Hf3TaRh2 in P4/mmm, (110) surface, 4.6 Å film by r2SCAN+SOC (remark: doubtful: it includes the strain energy of another functional's geometry) → γ_surf 1.87 J/m²
F7 Fe1 Na2 Ni1 in Imma, point defect Co_Ni, on 1 of 4 sublattice sites by r2SCAN+rVV10 (remark: not the ground state) → net μ_spin per cell 29 μB, maximum local spin moment 4.160 μB
Ir1 O1 Y3 (100) surface in Cmcm, 3.7 Å slab by SevenNet-l3i5 (machine-learned potential) → γ_surf 0.54 J/m²
Al1 Ga1 Pd1 Ru1 in Pmmm, point defect Zn_Ga, on 1 of 8 sublattice sites by r²SCAN → density of states N(E) averaged over approximately E_F ± 0.4 eV 0.246 states/eV per atom
Cr1 Mo1 W1, thin film exposing the (100) face, thickness: approx. 9 Å, indexing: ordered cell, substitution: Fe for outermost Cr by r²SCAN → density of states N(E) averaged over approximately E_F ± 0.2 eV 0.710 states/eV per atom, spin polarisation in the vicinity of the Fermi level -8.28 %, maximum local spin moment 2.401 μB
Al1 Fe2 Pt3 (010) surface in Cmmm, 17.5 Å slab by EAM (force field) → γ_surf 2.17 J/m²
Pd1 V1 (001) surface in P4/nmm, 11.9 Å slab by optB86b-vdW (remark: doubtful: it includes the strain energy of another functional's geometry) → γ_surf 1.90 J/m²
Ni8In2P in P4/mmm, Se substituting for P, 1 in 4 by r2SCAN+rVV10+SOC → density of states N(E) averaged over approximately E_F ± 0.4 eV 0.754 states/eV per atom
CaScCu2Ge2 in P-3m1 by PBEsol → single-crystal elastic constant C33 99.46 GPa, single-crystal elastic constant C44 41.05 GPa, Poisson's ratio (Hill) 0.230
Ba5 Ca1 (010) surface in Amm2, 4.3 Å slab by LDA → vacuum work function 1.06 eV
Co3 Cu1 Nb2 (010) surface in Ama2, 4.1 Å slab by PBEsol → γ_surf 2.62 J/m²
Al2 C3 N3 Ti8 in P-3m1 by PET-OMat-S (machine-learned potential) → bulk modulus B_0 178 GPa